| crystal | case | functional | remark | formation energy with Fermi level in mid gap [eV] | most stable charge with Fermi level in mid gap [e] | formation energy with Fermi level at valence band top (charge +1) [eV] | formation energy with Fermi level at valence band top (charge 0) [eV] | formation energy with Fermi level at valence band top (charge -1) [eV] |
|---|---|---|---|---|---|---|---|---|
| normal spinel Al$_2$MgO$_4$ | Cd$_{Al}$ defect, with the pure elements as reservoirs | DFT-HSE06 | a lower state may be missing; not checked against measurements | 6.46 | -1 | 7.46 | 8.46 | 10.05 |